Calculated properties

gaseous Sc(acac)3, acac: acetylacetonato | PBE0-D3(BJ) | Sc-O distance (centre to ligand) 2.088 Å | intrinsic atomic orbital charge on the central Sc 1.48 e | Bader charge on the central Sc 2.22 e
second intermediate along the pathway by which HCl breaks the Sc–O bond of Sc(OH)F(H2O)-OSc(OH)2(H2O) (a cluster representing Sc2O3) in water, 3 further explicit waters, etchant at 1 mol/L, its parts already together, a path on which the metal first binds the new group; at this point: with the bond whole and a new group other than water on the metal | B3LYP-D4/C-PCM | Sc-O distance (bond to the leaving group) 2.388 Å | Sc-Cl distance (new bond) 2.486 Å | angle between the new bond and the bond to the leaving group 84 degrees
gaseous Sc(OMe)2⁺, singlet, cation of: dimethoxoscandium | ωB97X-D3(BJ) | Sc-O distance (center to ligand) 1.791 Å | O-Sc-O angle 120 degrees
transition state of the first step in aqueous-phase Sc-O cleavage of the Sc2O3 model compound Sc(OH)2(H2O)-OSc(OH)2(H2O) by HF plus H3O⁺, 3 further explicit waters, etchant at 1 mol/L, its parts already together, a path on which the metal first binds the new group; at this point: Sc-F forms | B3LYP-D4/C-PCM | Sc-O distance (bond to the leaving group) 2.066 Å | magnitude of the imaginary frequency 111 cm-1 | Sc-F distance (forming bond) 2.879 Å | angle between the forming bond and the bond to the leaving group 77 degrees
the third transition state in the aqueous cleavage of the Sc-O bond of Sc(OH)2(H2O)-OSc(OH)2(H2O) (a cluster model of Sc2O3) by H2O2 (keeping its O-O bond), 3 further explicit waters, etchant at 1 mol/L, a path on which the metal first binds the new group; at this point: Sc-O breaks | B3LYP-D4/C-PCM | Sc-O distance (bond to the leaving group) 3.009 Å | magnitude of the imaginary frequency 95 cm-1
third transition state of the Sc-O cleavage reaction in the aqueous etching of Sc2O3 by H3PO4 (modeled with the Sc(OH)F(H2O)-OSc(OH)2(H2O) cluster), 3 further explicit waters, etchant at 1 mol/L, a path on which the metal first binds the new group; at this point: Sc-O breaks | B3LYP-D4/C-PCM | Sc-O distance (bond to the leaving group) 3.099 Å | magnitude of the imaginary frequency 92 cm-1
second transition state (TS2) in the mechanism by which HF cleaves the Sc–O bond of Sc(OH)2(H2O)-OSc(OH)2(H2O) (a cluster representing Sc2O3) in water, 3 further explicit waters, etchant at 1 mol/L, a path on which the metal first binds the new group; at this point: 2 H transfers | B3LYP-D4/C-PCM | Sc-O distance (bond to the leaving group) 2.359 Å | magnitude of the imaginary frequency 1149 cm-1
second transition state (TS2) in the mechanism by which HF cleaves the Sc–O bond of ScF2(H2O)-OSc(OH)2(H2O) (a cluster representing Sc2O3) in water, 3 further explicit waters, etchant at 1 mol/L, a path on which the metal first binds the new group; at this point: Sc-O breaks | B3LYP-D4/C-PCM | Sc-O distance (bond to the leaving group) 3.065 Å | magnitude of the imaginary frequency 79 cm-1
first intermediate in the cleavage of the Sc–O bond of the Sc2O3 cluster model Sc(OH)2(H2O)-OSc(OH)2(H2O) by HF in aqueous solution, 3 further explicit waters, etchant at 1 mol/L, a path on which the metal first binds the new group; at this point: with the bond whole and a new group other than water on the metal | B3LYP-D4/C-PCM | Sc-O distance (bond to the leaving group) 2.087 Å | Sc-F distance (new bond) 1.938 Å | angle between the new bond and the bond to the leaving group 99 degrees
gaseous Sc(OEt)3 | PBE0-D3(BJ) | Sc-O distance (centre to ligand) 1.873 Å | intrinsic atomic orbital charge on the central Sc 1.42 e | Bader charge on the central Sc 2.10 e
gaseous Sc(OH)⁺, doublet, cation of: hydroxoscandium | ωB97X-D3(BJ) | Sc-O distance 1.809 Å
transition state in the aqueous cleavage of the Sc-O bond of ScF2(H2O)-OSc(OH)2(H2O) (a cluster model of Sc2O3) by OH⁻, 3 further explicit waters, etchant at 1 mol/L, hydrolysis; at this point: Sc-O breaks | B3LYP-D4/C-PCM | Sc-O distance (bond to the leaving group) 3.131 Å | magnitude of the imaginary frequency 78 cm-1
gaseous Sc(OAc)3 | PBE0-D3(BJ) | Sc-O distance (centre to ligand) 2.123 Å | intrinsic atomic orbital charge on the central Sc 1.55 e | Bader charge on the central Sc 2.18 e